We ran LDA on wurtzite ZnO with Cd on 25% of the cation sites ((0001) film at +2% biaxial strain, one quasi-random Zn36Cd12O48 cell) (remark: the same calculation in r2SCAN+rVV10 missed its lab check; the gap is narrow, which makes responses unsure) and found that its ε∞ perpendicular to c is 6.43 and its ε∞ (E ∥ c) is 6.08.

We ran r2SCAN+rVV10 on Ti-doped wurtzite ZnO with Ti on 2.08% of cation sites and charge-compensating vacancies on 2.08% of cation sites (fully relaxed, single Zn46TiO48 SQS) (remark: this method missed its lab check) and found that its ε∞ perpendicular to c is 4.33 and its ε∞ (E ∥ c) is 4.40.

When wurtzite AlN with 8.33% Gd on the cation sublattice (fully relaxed, single Al44Gd4N48 SQS) is calculated with r²SCAN (remark: the same calculation in r2SCAN+rVV10 missed its lab check), the ε∞ perpendicular to c is 4.51 and the ε∞ (E ∥ c) is 4.67.

We ran PBEsol on wurtzite GaN with Zn on 6.25% of the cation sites and compensating vacancies on 2.08% of the N sites (stress-free, one quasi-random Ga45Zn3N47 cell) (remark: the same calculation in r2SCAN+rVV10 missed its lab check) and found that its ε∞ perpendicular to c is 6.22 and its ε∞ (E ∥ c) is 6.42.

We ran HSE06 on wurtzite AlN with Gd on 25% of the cation sites (stress-free, one quasi-random Al36Gd12N48 cell) (remark: the same calculation in r2SCAN+rVV10 missed its lab check) and found that its ε∞ perpendicular to c is 4.92 and its ε∞ (E ∥ c) is 5.01.

We ran PBEsol on wurtzite Al0.75Sc0.25N with Zn on 8.33% of the cation sites and Zr on 8.33% of the cation sites (stress-free, one quasi-random Al28Sc12Zr4Zn4N48 cell) (remark: the same calculation in r2SCAN+rVV10 missed its lab check) and found that its ε∞ perpendicular to c is 5.77 and its ε∞ (E ∥ c) is 6.14.

When wurtzite GaN with 8.33% B on the cation sublattice ((0001) film, -2% biaxial strain, one Ga44B4N48 SQS) is calculated with LDA (remark: the same calculation in r2SCAN+rVV10 missed its lab check), the ε∞ perpendicular to c is 5.48 and the ε∞ (E ∥ c) is 5.86.

When wurtzite AlN with Zn on 25% of the cation sites and Hf on 25% of the cation sites (stress-free, one quasi-random Al24Zn12Hf12N48 cell) is calculated with PBEsol (remark: the same calculation in r2SCAN+rVV10 missed its lab check), the ε∞ perpendicular to c is 6.01 and the ε∞ (E ∥ c) is 6.33.

When wurtzite AlN with Zn on 8.33% of the cation sites and Hf on 8.33% of the cation sites (stress-free, one quasi-random Al40Zn4Hf4N48 cell) is calculated with r2SCAN+rVV10 (remark: this method missed its lab check), the ε∞ perpendicular to c is 4.61 and the ε∞ (E ∥ c) is 4.89.

When wurtzite Al0.67Sc0.33N co-doped with Zn (2.08% of cation sites) and Si (2.08% of cation sites) (fully relaxed, single Al30Sc16SiZnN48 SQS) is calculated with PBEsol (remark: the same calculation in r2SCAN+rVV10 missed its lab check), the ε∞ perpendicular to c is 5.44 and the ε∞ (E ∥ c) is 5.77.

We ran r²SCAN on ZnO (wurtzite) ((0001) film, -2% epitaxial strain) (remark: the same calculation in r2SCAN+rVV10 missed its lab check) and found that its ε∞ perpendicular to c is 4.31 and its ε∞ (E ∥ c) is 4.49.

We ran PBEsol on wurtzite AlN with La on 8.33% of the cation sites ((0001) film at -1% biaxial strain, one quasi-random Al44La4N48 cell) (remark: the same calculation in r2SCAN+rVV10 missed its lab check) and found that its ε∞ perpendicular to c is 5.09 and its ε∞ (E ∥ c) is 5.29.

We ran LDA on Si-doped wurtzite Al0.75Sc0.25N with Si on 6.25% of cation sites and charge-compensating vacancies on 2.08% of cation sites ((0001) film, 0% biaxial strain, one Al32Sc12Si3N48 SQS) (remark: the same calculation in r2SCAN+rVV10 missed its lab check) and found that its ε∞ perpendicular to c is 5.16 and its ε∞ (E ∥ c) is 5.43.

We ran PBEsol on wurtzite AlN with 16.7% La on the cation sublattice ((0001) film, +2% biaxial strain, one Al40La8N48 SQS) (remark: the same calculation in r2SCAN+rVV10 missed its lab check) and found that its ε∞ perpendicular to c is 5.66 and its ε∞ (E ∥ c) is 5.76.

When wurtzite AlN co-doped with Ca (4.17% of cation sites) and Si (4.17% of cation sites) (fully relaxed, single Al44Ca2Si2N48 SQS) is calculated with PBEsol (remark: the same calculation in r2SCAN+rVV10 missed its lab check), the ε∞ perpendicular to c is 4.63 and the ε∞ (E ∥ c) is 4.84.

When wurtzite AlN co-doped with Ca (16.7% of cation sites) and Hf (16.7% of cation sites) ((0001) film, -1% biaxial strain, one Al32Ca8Hf8N48 SQS) is calculated with LDA (remark: the same calculation in r2SCAN+rVV10 missed its lab check), the ε∞ perpendicular to c is 5.37 and the ε∞ (E ∥ c) is 5.57.

When wurtzite Al0.75Sc0.25N with Ca on 2.08% of the cation sites and Hf on 2.08% of the cation sites (stress-free, one quasi-random Al34Sc12HfCaN48 cell) is calculated with LDA (remark: the same calculation in r2SCAN+rVV10 missed its lab check), the ε∞ perpendicular to c is 5.25 and the ε∞ (E ∥ c) is 5.51.

We ran LDA on wurtzite GaN co-doped with Ca (8.33% of cation sites) and Hf (8.33% of cation sites) (fully relaxed, single Ga40Ca4Hf4N48 SQS) (remark: the same calculation in r2SCAN+rVV10 missed its lab check) and found that its ε∞ perpendicular to c is 6.00 and its ε∞ (E ∥ c) is 6.20.

When wurtzite GaN with Li on 12.5% of the cation sites and Ta on 12.5% of the cation sites (stress-free, one quasi-random Ga36Li6Ta6N48 cell) is calculated with LDA (remark: the same calculation in r2SCAN+rVV10 missed its lab check; the gap is narrow, which makes responses unsure), the ε∞ perpendicular to c is 6.58 and the ε∞ (E ∥ c) is 7.11.

We ran r²SCAN on wurtzite GaN co-doped with Mg (33.3% of cation sites) and Nb (16.7% of cation sites) (fully relaxed, single Ga24Mg16Nb8N48 SQS) (remark: the same calculation in r2SCAN+rVV10 missed its lab check) and found that its ε∞ perpendicular to c is 5.78 and its ε∞ (E ∥ c) is 6.07.

When wurtzite AlN with In on 16.7% of the cation sites ((0001) film at +1% biaxial strain, one quasi-random Al40In8N48 cell) is calculated with PBEsol (remark: the same calculation in r2SCAN+rVV10 missed its lab check), the ε∞ perpendicular to c is 5.03 and the ε∞ (E ∥ c) is 5.25.

When wurtzite ZnO with 8.33% Cd on the cation sublattice (fully relaxed, single Zn44Cd4O48 SQS) is calculated with r2SCAN+rVV10 (remark: this method missed its lab check), the ε∞ perpendicular to c is 4.59 and the ε∞ (E ∥ c) is 4.64.

We ran PBEsol on wurtzite Al0.75Sc0.25N with 8.33% B on the cation sublattice (fully relaxed, single Al32Sc12B4N48 SQS) (remark: the same calculation in r2SCAN+rVV10 missed its lab check) and found that its ε∞ perpendicular to c is 5.34 and its ε∞ (E ∥ c) is 5.58.

When wurtzite GaN with Ca on 4.17% of the cation sites and Nb on 2.08% of the cation sites (stress-free, one quasi-random Ga45Ca2NbN48 cell) is calculated with LDA (remark: the same calculation in r2SCAN+rVV10 missed its lab check), the ε∞ perpendicular to c is 5.86 and the ε∞ (E ∥ c) is 6.06.